formula	case	functional	difference between the largest and the smallest expansion along the cell's axes, from 300 K to 1000 K, in dynamics under a universal potential [10⁻⁶/K]
monoclinic ZrO2	temperature: 1000	PET-MAD	11.2